According to r²SCAN, Eu3CdO in Pm-3m has a magnetic moment of 4.51 μB per atom.